B4Ti3 (space group #71), (001) face, outermost layer Ti, subsurface B by DFT-r2SCAN => Δz of surface Ti (positive away from the slab center) -0.08 angstrom
delta-GeS2, (112) face, outermost layer 0.5 S (out of 5 S), subsurface Ge, 4.5 S (out of 5 S) and 3 S by r²SCAN+rVV10 => Δz of surface S (positive away from the slab center) 0.03 angstrom
CuRbS3U (space group #63), (001) face, outermost layer half a layer of RbCuS, subsurface S by DFT-r2SCAN => Δz of surface Rb (positive away from the slab center) -0.38 angstrom, Δz of surface S (positive away from the slab center) -0.04 angstrom, Δz of surface Cu (positive away from the slab center) -0.31 angstrom
InAsO4·H2O (space group #2), (010) face, outermost layer H (out of OH), subsurface O, H, O (out of OH) and In by DFT-r2SCAN => Δz of surface H (positive away from the slab center) -0.41 angstrom
Rb2UO2Cl4·2H2O (space group P-1), (001) surface, ending in OH over ClH by DFT-r2SCAN => Δz of surface O (positive away from the slab center) 0.04 angstrom, Δz of surface H (positive away from the slab center) -0.15 angstrom
TiW (space group #227), (111) face, outermost layer Ti, subsurface W by DFT-r2SCAN => Δz of surface Ti (positive away from the slab center) -0.11 angstrom
O2SnV (space group #166), (10-11) face, outermost layer half a layer of Sn, subsurface O by DFT-r2SCAN => Δz of surface Sn (positive away from the slab center) 0.29 angstrom
RhSi (space group #14), (10-2) face, outermost layer Si, subsurface Rh by DFT-r2SCAN => Δz of surface Si (positive away from the slab center) -0.21 angstrom
Ruddlesden–Popper La2Li2O10Ti3, (101) face, outermost layer half a layer of O, subsurface La by DFT-r2SCAN => Δz of surface O (positive away from the slab center) -0.05 angstrom
FeMoTa4 (space group #123), (001) face, outermost layer half a layer of Fe, subsurface Ta by DFT-r2SCAN => Δz of surface Fe (positive away from the slab center) -0.20 angstrom
O13Sr2Ti6 (space group #12), (20-1) face, outermost layer O, subsurface O and Sr by r²SCAN+U => Δz of surface O (positive away from the slab center) -0.02 angstrom
F6MgSn (space group #148), (10-14) face, outermost layer half a layer of F, subsurface half a layer of F and MgSnF2 by DFT-r2SCAN => Δz of surface F (positive away from the slab center) 0.07 angstrom
Ca5HP3 (space group #193), (10-10) face, outermost layer P, subsurface Ca by DFT-r2SCAN => Δz of surface P (positive away from the slab center) -0.05 angstrom
Rh6SiZn5 (space group #71), (100) face, outermost layer Rh6SiZn5, subsurface Rh6SiZn5 by DFT-r2SCAN => Δz of surface Rh (positive away from the slab center) -0.07 angstrom, Δz of surface Zn (positive away from the slab center) 0.07 angstrom, Δz of surface Si (positive away from the slab center) -0.16 angstrom
ordered Mg0.5Zn0.5Se (space group #26), (010) face, outermost layer ZnSe, subsurface MgSe by r²SCAN+rVV10 => Δz of surface Zn (positive away from the slab center) -0.58 angstrom, Δz of surface Se (positive away from the slab center) 0.17 angstrom
BaFSbZn (space group #129), (100) face, outermost layer BaFSbZn, subsurface BaFSbZn by DFT-r2SCAN => Δz of surface Ba (positive away from the slab center) -0.15 angstrom, Δz of surface Zn (positive away from the slab center) -0.40 angstrom, Δz of surface Sb (positive away from the slab center) 0.22 angstrom, Δz of surface F (positive away from the slab center) -0.04 angstrom
ordered LaPd2In0.5Ga0.5 (space group #164), (10-10) face, outermost layer half a layer of InGa, subsurface LaPd2 by DFT-r2SCAN => Δz of surface In (positive away from the slab center) -0.02 angstrom, Δz of surface Ga (positive away from the slab center) -0.42 angstrom
O7Si2SrZr (space group #14), (010) face, outermost layer SrZr, subsurface O by DFT-r2SCAN => Δz of surface Sr (positive away from the slab center) -0.30 angstrom, Δz of surface Zr (positive away from the slab center) -0.48 angstrom
As2GeMg (space group #122), (101) face, outermost layer half a layer of As, subsurface Mg by DFT-r2SCAN => Δz of surface As (positive away from the slab center) -0.34 angstrom
NdP (space group Fm-3m), (110) surface, ending in NdP over NdP by DFT-r2SCAN => Δz of surface Nd (positive away from the slab center) -0.17 angstrom, Δz of surface P (positive away from the slab center) -0.02 angstrom
Al2O6W (space group #136), (110) face, outermost layer O (out of 3 O), subsurface 2 O (out of 3 O) and Al4W2O6 by DFT-r2SCAN => Δz of surface O (positive away from the slab center) 0.10 angstrom
rhombohedral Ni3Se2 (space group R32), (10-11) surface, ending in NiSe over Ni by DFT-r2SCAN => Δz of surface Ni (positive away from the slab center) -0.17 angstrom, Δz of surface Se (positive away from the slab center) 0.08 angstrom
C16H12CdCl2N4O2 (space group C2/c), (001) surface, ending in H over H and H by r²SCAN+rVV10 => Δz of surface H (positive away from the slab center) 0.00 angstrom
O14P4Rh2Sr (space group #2), (010) face, outermost layer half a layer of SrRh, subsurface O by DFT-r2SCAN => Δz of surface Sr (positive away from the slab center) -0.29 angstrom, Δz of surface Rh (positive away from the slab center) -0.62 angstrom
FeAl3 (space group P42/mnm), (111) surface, ending in half a plane of Al over Al by DFT-r2SCAN => Δz of surface Al (positive away from the slab center) -0.14 angstrom
CuSi2P3 (space group Imm2), (100) surface, ending in CuSi2P3 over CuSi2P3 by DFT-r2SCAN => Δz of surface Cu (positive away from the slab center) -0.45 angstrom, Δz of surface Si (positive away from the slab center) -0.56 angstrom
Al3Hf5N (space group #193), (0001) face, outermost layer half a layer of Hf2N, subsurface Hf3Al3 by DFT-r2SCAN => Δz of surface Hf (positive away from the slab center) 0.08 angstrom, Δz of surface N (positive away from the slab center) -0.44 angstrom
rock-salt CsH (space group #225), (111) face, outermost layer half a layer of Cs, subsurface H by r²SCAN+rVV10 => Δz of surface Cs (positive away from the slab center) -0.32 angstrom
Ag3BiTe4 (space group #12), (001) face, outermost layer half a layer of AgBi, subsurface Te by r²SCAN+rVV10 => Δz of surface Ag (positive away from the slab center) -1.89 angstrom, Δz of surface Bi (positive away from the slab center) 0.04 angstrom
InLaNi (space group #189), (10-10) face, outermost layer La, subsurface Ni by DFT-r2SCAN => Δz of surface La (positive away from the slab center) -0.22 angstrom
CCaO3 (space group #2), (001) face, outermost layer O, subsurface CaC by DFT-r2SCAN => Δz of surface O (positive away from the slab center) 0.01 angstrom
AsO5V (space group #62), (101) face, outermost layer O, subsurface V by DFT-r2SCAN => Δz of surface O (positive away from the slab center) -0.06 angstrom